DFT results

| crystal | space group | functional | theoretical G0W0 direct quasiparticle gap [eV] |
|---|---|---|---|
| orthorhombic Ba2GeTe4 | #40 | G₀W₀@r2SCAN | 2.05 |